Calculated properties

transition-state theory on optB88-vdW//r2SCAN+rVV10 gives the reaction Ru(PhEt)(Et-chd) → Ru(Et-chd)* + PhEt* (Ru(PhEt)(Et-chd) = (1-ethyl-1,4-cyclohexadiene)(ethylbenzene)ruthenium) at a full inhibitor layer of butanethiol (bound by BuSH → C4H9S* + ½ H2; 6.1 per nm²), less one molecule per cell, on clean Cu(111) surface (1.48 nm² cell, gas at 10 Pa) (remark: not checked against measurements; a surface atom is drawn up, over an unknown barrier; from a constrained structure, not a true saddle; the inhibitors move aside, over an unknown barrier; with estimated vibrations) a log10 of the rate constant of the reaction from the adsorbed state in s⁻¹ (250 °C) of -13.4.
transition-state theory on rev-vdW-DF2//r2SCAN+rVV10 predicts that the reaction O-H* + Ru(PhEt)(Et-chd) → O-Ru(PhEt)(Et-chd·H)* (Ru(PhEt)(Et-chd) = (1-ethyl-1,4-cyclohexadiene)(ethylbenzene)ruthenium) on OH/4H-SiC(0001) (one OH on every first-layer Si) (0.98 nm² cell, gas at 10 Pa) (remark: this method missed its lab check on sticking probabilities; a lower path may exist; crowded by its periodic images; on the hexagonally stacked one of this polytype's two terraces; the product can fall back, so it assumes a further step that takes 1 s) has a log10 of the net rate per site in s⁻¹, ignoring competing reactions (150 °C) of -23.6, a log10 of the net rate per site in s⁻¹, ignoring competing reactions (250 °C) of -22.0, a log10 of the net rate per site in s⁻¹, ignoring competing reactions (350 °C) of -20.9 and a log10 of the net rate per site in s⁻¹, ignoring competing reactions (450 °C) of -20.1.
transition-state theory on optB88-vdW//r2SCAN+rVV10 gives the reaction Ru(EtCp)2 → C14H17Ru* + H* (by C-H scission, on the surface's metal atoms; Ru(EtCp)2 = bis(ethylcyclopentadienyl)ruthenium) at a full inhibitor layer of (dimethylamino)dimethyl(octyl)silane (bound by SiMe2(nOct)(NMe2) → SiC12H28N* + ½ H2; 1.1 per nm²), less one molecule per cell, on pristine TiN(100) (1.78 nm² cell, gas at 10 Pa) (remark: not checked against measurements; its electronic state is in doubt; with estimated vibrations) a Arrhenius activation energy of the reaction from the adsorbed state (250 °C) of 1.39 eV, a log10 of the rate constant of the reaction from the adsorbed state in s⁻¹ (250 °C) of 0.1, a log10 of the reverse rate constant in s⁻¹ (250 °C) of 5.6 and a log10 of the reaction probability per collision (250 °C) of -5.6.
r2SCAN+rVV10 gives the reaction [C4H7O]* + Hf(NMe2)4 → NMe2* + [C4H7O]Hf(NMe2)3* (Hf(NMe2)4 = tetrakis(dimethylamido)hafnium) at a full inhibitor layer of butanal (bound by butanal → C4H7O* + ½ H2; 6.1 per nm²), less one molecule per cell, on clean Co(0001) surface (1.47 nm² cell) (remark: not checked against measurements; from a constrained structure, not a true saddle; the reference layer relaxed to a lower form) a transition-state energy (relative to the separated reactants) of 3.25 eV and an activation barrier (from the adsorbed state) of 3.81 eV.
transition-state theory on ωB97M-V//r2SCAN+rVV10 predicts that the reaction O-H* + LaCp3 → O-La(C5H5)2* + CpH (LaCp3 = tris(cyclopentadienyl)lanthanum) on a-HfO2 (6.7 OH/nm²) (1.19 nm² cell, gas at 10 Pa) (remark: not checked against measurements; one patch of a glass that a learned potential made) has a Arrhenius activation energy of desorption of the gaseous product (250 °C) of 0.44 eV and a log10 of the rate constant of desorption of the gaseous product in s⁻¹ (250 °C) of 12.1.
r2SCAN+rVV10 gives the reaction [C5H14NSi]* + Ru(EtCp)2 → EtCp* + [C5H14NSi]Ru(EtCp)* (Ru(EtCp)2 = bis(ethylcyclopentadienyl)ruthenium) at a full inhibitor layer of (dimethylamino)trimethylsilane (bound by SiMe3(NMe2) → SiC5H14N* + ½ H2; 2.0 per nm²) on clean Rh(111) surface (0.99 nm² cell) (remark: not checked against measurements; from a constrained structure, not a true saddle; r2SCAN+rVV10's magnetism here may be an artefact) a transition-state energy (relative to the separated reactants) of 5.07 eV.
r2SCAN+rVV10 predicts that the reaction Mo(C6H6)(C6H6·H)* + H2 → MoH(C6H6)* + C6H6·H2 on a-Ta2O5 (4.7 OH nm⁻²) bearing O-Mo(C6H6)(C6H6·H)* from O-H* + Mo(C6H6)2 → O-Mo(C6H6)(C6H6·H)* (1.27 nm² cell) (remark: not checked against measurements; one patch of a glass that a learned potential made; the slab has a lower form) has a reaction energy (from the separated reactants to the adsorbed products) of -0.59 eV, a reaction energy (from the separated reactants to the separated products) of 1.64 eV, a reaction energy (from the separated reactants to the separated products, with the surface annealed) of 1.32 eV and a desorption energy of the gaseous product of 2.23 eV.
transition-state theory on HSE06-D3(BJ)//r2SCAN+rVV10 gives the reaction HfCl4 → HfCl3* + Cl* at a full inhibitor layer of aniline (bound by aniline + OH* → C6H6N* + H2O; 4.9 per nm²), less one molecule per cell, on hydroxyl-covered wurtzite ZnO(0001) (bridging OH coverage 5.6 nm⁻²) (1.44 nm² cell, gas at 10 Pa) (remark: not checked against measurements; a product has no bond to the surface, and might desorb; a surface atom is drawn up, over an unknown barrier; from a constrained structure, not a true saddle; other bonds change too; the polar slab has an unscreened field; the top may be a constrained point on the way into the layer; with estimated vibrations) a log10 of the net rate per site in s⁻¹, ignoring competing reactions (150 °C) of -5.5, a log10 of the net rate per site in s⁻¹, ignoring competing reactions (250 °C) of -4.7 and a log10 of the net rate per site in s⁻¹, ignoring competing reactions (350 °C) of -4.1.
transition-state theory on rev-vdW-DF2//r2SCAN+rVV10 predicts that H2 adsorbed on AlN(0001) terminated by 75% Al-NH2 and 25% Al-NH3, following the surface step N-H(s) + MoOCl4 → N-MoOCl3(s) + HCl (1.00 nm² cell) (remark: not checked against measurements; the polar slab has an unscreened field; the precursor's own reaction is doubtful) has a Arrhenius activation energy of molecular desorption (250 °C) of 0.02 eV.
transition-state theory on optB88-vdW//r2SCAN+rVV10 gives the reaction RuH(chd)(CO)2* + H2 → RuH(chd)(CO)(H2)* + CO on Si(100)-(2×1), with one H on each dimer atom, carrying the product of Ru(chd)(CO)3 → Ru(chd)(CO)2* + CO (1.18 nm² cell, gas at 10 Pa) (remark: not checked against measurements; an unconfirmed saddle; other bonds change too; the saddle may be that of another motion; with estimated vibrations) a log10 of the net rate per site in s⁻¹, ignoring competing reactions (150 °C) of -19.0, a log10 of the net rate per site in s⁻¹, ignoring competing reactions (250 °C) of -14.9, a log10 of the net rate per site in s⁻¹, ignoring competing reactions (350 °C) of -12.1 and a log10 of the net rate per site in s⁻¹, ignoring competing reactions (450 °C) of -10.1.
r2SCAN+rVV10 predicts that the reaction 2 SiC4H11O3* → SiC4H12O3* + C4H9 + SiHO3* at a full inhibitor layer of butyltrihydroxysilane (bound by Si(nBu)(OH)3 → SiC4H11O3* + ½ H2; 5.1 per nm²) on bare Ru(0001) (1.57 nm² cell) (remark: this method missed its lab check on layers' densities and losses) has an activation barrier of 2.64 eV.
transition-state theory on rev-vdW-DF2//r2SCAN+rVV10 (no better than guessing on published processes) predicts that the initial uptake of tetrakis(ethylmethylamido)hafnium with no inhibitor on Si(100)-(2×1), with one OH and one H on each dimer, and every OH on the same side of the row versus amorphous SiO2 with 4.1 OH per nm² (precursor at 10 Pa) (remark: this method missed its lab check on sticking probabilities; first steps on ideal surfaces, not a film's selectivity; one patch of a glass that a learned potential made; the slab has a lower form; this approach missed its lab check on selectivity; uptake on SiO2 may be too high; uptake on hydroxylated Si may be too high) has a log10 of the uptake rate on hydroxylated Si over that on SiO2 (150 °C) of 0.0, a log10 of the uptake rate on hydroxylated Si over that on SiO2 (250 °C) of 0.0 and a log10 of the uptake rate on hydroxylated Si over that on SiO2 (350 °C) of 0.0.